Calculations on Sr2Mg2PdPtSi4 (space group C222, #21) with DFT (r2SCAN) yield a calculated density of 5.412 g/cc, a ⟨dNN⟩ of 2.643 Å, a unit-cell parameter a of 6.019 Å, a b of 10.81 Å, a unit cell dimension c of 6.014 Å and an average nearest-neighbor distance around Pd (CN = 4) of 2.644 Å.
With DFT (r2SCAN), we obtain for Hf3N4 (space group Fd-3m, #227) a calculated density of 10.63 g/cc, a ⟨dNN⟩ of 2.111 Å, a unit-cell parameter a of 9.042 Å and an average nearest-neighbor distance around Hf (CN = 4) of 2.155 Å. Experiment gives Hf3N4 (cubic (c-Hf3N4), I-43d) a density of 13.06 g/cm³.
With DFT (r2SCAN), we obtain for Heusler TaCo2Al (-0.75% uniaxial strain parallel to [110]) a calculated density of 10.46 g/cc, a ⟨dNN⟩ of 2.553 Å, a d_min(Co–first shell) of 2.553 Å, a longest Co bond length in the first coordination shell of 2.569 Å and a mean strain normal to the load axis of 0.195 %.
Calculations on Mg3NbSbO8 (space group R3m, #160) with DFT (r2SCAN) yield a calculated density of 4.446 g/cc, a ⟨dNN⟩ of 1.916 Å, a unit-cell parameter a of 6.115 Å, a unit cell dimension c of 14.38 Å, an average nearest-neighbor distance around Sb (CN = 4) of 1.889 Å and an average nearest-neighbor distance around Nb (CN = 4) of 1.857 Å.
Calculations on ordered YSi0.25Ge0.75 (space group Cm, #8) with DFT (r2SCAN) yield a calculated density of 5.558 g/cc, a ⟨dNN⟩ of 2.787 Å, a unit-cell parameter a of 8.577 Å, a b of 7.849 Å, a unit cell dimension c of 5.755 Å and a β (conventional cell) of 111.9 °.
Calculations on SrNi2B2N (space group I4/mmm) with DFT (r2SCAN) yield a calculated density of 5.938 g/cc, a ⟨dNN⟩ of 1.853 Å, a unit-cell parameter a of 3.621 Å and an avg. NN distance at the Ni site (4 neighbors) of 2.139 Å.
With DFT (r2SCAN), we obtain for Zn2IBr3 (space group P-4m2) a calculated density of 5.087 g/cc, a ⟨dNN⟩ of 2.968 Å, a unit-cell parameter a of 4.858 Å, a unit cell dimension c of 6.881 Å and an avg. NN distance at the Zn site (8 neighbors) of 2.977 Å.
Calculations on CsAuO2 (space group C2/m, #12) with hybrid DFT (HSE06) yield a calculated density of 7.130 g/cc, a ⟨dNN⟩ of 2.280 Å, a unit-cell parameter a of 8.740 Å, a b of 3.168 Å, a unit cell dimension c of 7.590 Å and a β (conventional cell) of 126.7 °.
Calculations on NaAlSeS (space group C2, #5) with hybrid DFT (HSE06) yield a calculated density of 2.743 g/cc, a ⟨dNN⟩ of 2.449 Å, a unit-cell parameter a of 8.590 Å, a b of 9.284 Å, a unit cell dimension c of 6.064 Å and a β (conventional cell) of 126.3 °.
With DFT (PBEsol), we obtain for Ca4PCl5 (space group C2/m, #12) a calculated density of 2.288 g/cc, a ⟨dNN⟩ of 2.760 Å, a unit-cell parameter a of 17.34 Å, a b of 4.058 Å, a unit cell dimension c of 7.919 Å and a β (conventional cell) of 106.2 °.
Calculations on AgZr3 (space group P-6m2) with DFT (r2SCAN) yield a calculated density of 7.222 g/cc, a ⟨dNN⟩ of 3.078 Å, a unit-cell parameter a of 3.180 Å, a unit cell dimension c of 10.02 Å and an avg. NN distance at the Ag site (12 neighbors) of 3.116 Å.
Calculations on ordered Ge0.75Sn0.25 (space group P3m1, #156) with DFT (r2SCAN) yield a calculated density of 5.412 g/cc, a ⟨dNN⟩ of 2.529 Å, a unit-cell parameter a of 4.155 Å, a unit cell dimension c of 13.82 Å and an avg. NN distance at the Sn site (4 neighbors) of 2.698 Å.